Simulation summary

With TASK, we obtain for the (010) surface plane of ordered Hg0.5Zn0.5S (Pmc21) (film 6.9 angstroms in thickness) an IP of 5.94 eV.

Calculations on the (10-11) surface plane of SrO (P63/mmc) (film 14.9 angstroms in thickness) with rVV10 yield an IP of 4.64 eV.

With rVV10, we obtain for the (11-20) surface plane of CaGeSeO6 (P312) (film 9.8 angstroms in thickness) an IP of 7.31 eV.

Calculations on Se_Pd^{0} in a sheet of Pd2Se3 (20 atoms per supercell) with DFT (PBEsol) yield an IP of 4.50 eV.

Calculations on the (110) surface plane of Fr3IrF6 (Fm-3m) (film 10.2 angstroms in thickness) with DFT (PBEsol) yield an IP of 3.44 eV.

Calculations on the (010) surface plane of GaAl2PSb2 (Cm) (film 8.4 angstroms in thickness) with r2SCAN+D3(BJ)-ATM yield an IP of 5.24 eV.

Calculations on the (010) surface plane of ordered Sc0.5Ga0.25Al0.25N (C2/m) (film 7.7 angstroms in thickness) with hybrid DFT (HSE06) yield an IP of 4.43 eV.

Calculations on the (10-10) surface plane of wurtzite MnSe (film 10.8 angstroms in thickness) with DFT (r2SCAN) (remark: not the ground state) yield an IP of 4.81 eV.